| Compound | Space group | Method | Result |
|---|---|---|---|
| hexagonal K5Pu3O12 | P-62m | r²SCAN+U | ⟨q_Bader⟩(K) 0.87 e; ⟨q_Bader⟩(Pu) 2.67 e; ⟨q_Bader⟩(O) -1.03 e |
| tetragonal K2MnBr4Cl2 | I4/mmm | r²SCAN+U+rVV10 | ⟨q_Bader⟩(K) 0.88 e; ⟨q_Bader⟩(Mn) 1.51 e; ⟨q_Bader⟩(Br) -0.52 e; ⟨q_Bader⟩(Cl) -0.60 e |
| monoclinic Ce4N2S3 | C2/m | r2SCAN | ⟨q_Bader⟩(Ce) 1.86 e; ⟨q_Bader⟩(N) -1.66 e; ⟨q_Bader⟩(S) -1.37 e |
| BaLaMnSe3 | Cmcm | r²SCAN+rVV10 | ⟨q_Bader⟩(Ba) 1.43 e; ⟨q_Bader⟩(La) 1.68 e; ⟨q_Bader⟩(Mn) 0.83 e; ⟨q_Bader⟩(Se) -1.31 e |
| triclinic Na4NiTeO6 | P-1 | r²SCAN+U | ⟨q_Bader⟩(Na) 0.87 e; ⟨q_Bader⟩(Ni) 1.29 e; ⟨q_Bader⟩(Te) 3.32 e; ⟨q_Bader⟩(O) -1.35 e |
| Hf2PdCu | P4/mmm | r2SCAN | ⟨q_Bader⟩(Hf) 1.43 e; ⟨q_Bader⟩(Pd) -1.59 e; ⟨q_Bader⟩(Cu) -1.27 e |
| orthorhombic Mg8RhPd2 | Immm | r2SCAN | ⟨q_Bader⟩(Mg) 1.45 e; ⟨q_Bader⟩(Rh) -4.59 e; ⟨q_Bader⟩(Pd) -3.50 e |
| Ta3Te2Se4 | P-6m2 | r²SCAN+rVV10 | ⟨q_Bader⟩(Ta) 1.52 e; ⟨q_Bader⟩(Te) -0.58 e; ⟨q_Bader⟩(Se) -0.85 e |
| triclinic Tl2SrCrCl6 | P-1 | r²SCAN+U+rVV10 | ⟨q_Bader⟩(Tl) 0.77 e; ⟨q_Bader⟩(Sr) 1.61 e; ⟨q_Bader⟩(Cr) 1.41 e; ⟨q_Bader⟩(Cl) -0.76 e |
| K2NaInCl6 | P21/c | r²SCAN+rVV10 | ⟨q_Bader⟩(K) 0.87 e; ⟨q_Bader⟩(Na) 0.88 e; ⟨q_Bader⟩(In) 1.76 e; ⟨q_Bader⟩(Cl) -0.73 e |
| TlZnGaBr4 | P21/m | r²SCAN+rVV10 | ⟨q_Bader⟩(Tl) 0.72 e; ⟨q_Bader⟩(Zn) 1.00 e; ⟨q_Bader⟩(Ga) 0.69 e; ⟨q_Bader⟩(Br) -0.60 e |
| AgAuBi | P4/nmm | r2SCAN | ⟨q_Bader⟩(Ag) 0.09 e; ⟨q_Bader⟩(Au) -0.58 e; ⟨q_Bader⟩(Bi) 0.49 e |
| orthorhombic Mg6In5Sn | Immm | r2SCAN | ⟨q_Bader⟩(Mg) 1.43 e; ⟨q_Bader⟩(In) -1.38 e; ⟨q_Bader⟩(Sn) -1.68 e |
| tetragonal Ca5Ag2Al | I4/mcm | r2SCAN | ⟨q_Bader⟩(Ca) 1.27 e; ⟨q_Bader⟩(Ag) -1.73 e; ⟨q_Bader⟩(Al) -2.89 e |
| tetragonal Ti4CuAg | P4/mmm | r2SCAN | ⟨q_Bader⟩(Cu) -1.20 e; ⟨q_Bader⟩(Ag) -1.01 e |
| monoclinic C8H12Cl2O4 | P2_1/c | r²SCAN+rVV10 | ⟨q_Bader⟩(C) 0.56 e; ⟨q_Bader⟩(H) 0.07 e; ⟨q_Bader⟩(O) -1.19 e; ⟨q_Bader⟩(Cl) -0.28 e |